Simulation summary

PBEsol run on Pd1 Zn2 Zr3 in P4mm, #99 finished: bulk modulus = 124 GPa
PBEsol run on HfTaNb in I4mm finished: elastic constant C13 = 115.9 GPa, elastic constant C33 = 221.2 GPa, elastic constant C44 = 38.57 GPa, Drude plasma energy (mean over directions) = 5.802 eV, Drude plasma energy (in the basal plane) = 6.314 eV, Drude plasma energy (along c) = 4.611 eV
r2SCAN+SOC run on Hg2 Pb3 S1 Se4 in R3m, #160 finished: energy of formation = -0.32 eV/atom
BEEF-vdW run on beta-cristobalite SiO2 in I-42d, #122, (001) in-plane biaxial strain of +1.6%, no out-of-plane cell relaxation finished: energy relative to the unstrained cell = 0.825 meV/atom, mean in-plane stress, positive in tension = 0.844 GPa
r²SCAN run on B2 CoGa in Pm-3m, #221, strained +4.5% in shear between [001] and [110] finished: density of states within about 0.2 eV of the Fermi level = 0.624 states/eV per atom, mean Fermi velocity = 2.618 10⁵ m/s, energy relative to the unstrained cell = 8.980 meV/atom, shear stress = 5.610 GPa
r²SCAN run on CdN6 in C2, at 10 GPa finished: lowest optical phonon at the zone centre (negative if imaginary) = 47.19 cm⁻¹, mean electronic relative permittivity = 4.265, long-wavelength refractive index (mean over directions) = 2.065
DD-r2SCANH run on Cd2 Mg2 S1 Se3 in P3m1, #156 finished: calculated smallest direct gap = 2.941 eV
r2SCAN+rVV10 run on Be1 Cd4 S5 in I-4m2, #119 finished: calculated smallest direct gap = 1.789 eV
HSE06 run on Ca1 Ga3 La2 in P4/mmm, #123, -1.2% axial strain in the [001] direction finished: volume = 26.2 Å³/atom
PET-OMat-S (machine-learned potential) run on FeSi2 in P4/mmm, +1% uniaxial strain along [001] (remark: without LO-TO splitting) finished: top optical phonon = 517 cm-1
PET-OMAD-S (machine-learned potential) run on C1 La1 Ru2 Zn2 in P4/mmm, #123 (remark: without LO-TO splitting) finished: top optical phonon = 462 cm-1
PBEsol run on Cu2HfP2 in P-3m1, at 8 GPa finished: lowest optical phonon at the zone centre (negative if imaginary) = 125.5 cm⁻¹
PBEsol run on K2 O4 Te1 in I-42m, #121 finished: lowest optical phonon at the zone centre (negative if imaginary) = 68.04 cm⁻¹, mean electronic relative permittivity = 2.116, long-wavelength refractive index (mean over directions) = 1.454, birefringence (extraordinary less ordinary index) = -0.002
PBEsol run on Zn1 Zr3 in P6_3/mmc, #194 finished: energy of formation = -0.11 eV/atom
PBEsol run on B3 MgTe, (001) in-plane biaxial strain of +2.4% (remark: without LO-TO splitting) finished: top optical phonon = 237 cm-1; vs measured: unstrained MgTe (phase not stated): zone-centre TO phonon 235 cm⁻¹ (300 K, Raman spectroscopy)
BLYP run on Pt1 Zn1 Zr4 in Cmmm, #65 finished: volume = 21.1 Å³/atom
SevenNet-0 (machine-learned potential) run on Ag3 Ir1 in Pm-3m, #221 finished: energy of formation = 0.39 eV/atom
PBEsol run on Hg6S3Se2Te in P-4m2 finished: volume = 27.9 Å³/atom
HISS run on K2 Li1 Na1 S1 Se1 in Pmm2, #25 (remark: doubtful: it includes the strain energy of another functional's geometry) finished: energy of mixing from K2Li2SSe and K2Na2SSe in the P4mm structure = 27.61 meV/atom
WC run on Cl3 Cs2 I1 Sn1 in I4mm, #107 finished: mean electron mass = 0.27 m_e
GFN1-xTB (tight binding) run on Zr3SSe5 in P3m1, -1% biaxial strain in the (0001) plane (remark: doubtful: it relaxed to a cell whose proportions differ from the given one's by over 8%) finished: volume = 23.7 Å³/atom
rSCAN run on PtS-type PtO finished: density of states within about 0.4 eV of the Fermi level = 0.213 states/eV per atom
HSE12s run on Y2ZnSi2 in Immm finished: density of states within about 0.2 eV of the Fermi level = 0.555 states/eV per atom
GFN1-xTB (tight binding) run on Pt2 S2 Se4 Ti1 in P3m1, #156, (0001) in-plane biaxial strain of -1.5%, no out-of-plane cell relaxation (remark: doubtful: it relaxed to a cell whose proportions differ from the given one's by over 8%) finished: density of states within about 0.2 eV of the Fermi level = 1.157 states/eV per atom, energy relative to the unstrained cell = 4.490 meV/atom, mean in-plane stress, positive in tension = -2.559 GPa
TASK run on B3 In1 Sb4 in P-4m2, #115 finished: density of states within about 0.2 eV of the Fermi level = 0.035 states/eV per atom
revM11 run on α-V2O5 in Pmmn, +2.25% shear strain between [010] and [100] finished: calculated band gap = 9.18 eV; vs measured: unstrained V2O5 (Pmmn): band gap 2.1 eV
PBEsol run on SbAlPAs in R3m finished: energy of formation = 0.00 eV/atom
r²SCAN run on Ca2 Cd1 O6 Te1 in R3, #146 finished: lattice constant a = 5.672 Å, lattice constant c = 14.21 Å, density = 5.236 g/cm³, mean distance to the nearest neighbour = 2.039 Å
r2SCAN+SOC run on N2 Ta1 Y1 in R-3m, #166 finished: volume = 12.1 Å³/atom
r²SCAN run on Br2 I3 In1 K4 in C2/m, #12 (remark: without LO-TO splitting) finished: top optical phonon = 127 cm-1
PET-MAD-S 1.6 (machine-learned potential) run on As1 Au2 Ca2 P1 in P3m1, #156 finished: lowest optical phonon at the zone centre (negative if imaginary) = 37.60 cm⁻¹
SCAN run on WMo2Al in Ama2 finished: density of states within about 0.2 eV of the Fermi level = 0.444 states/eV per atom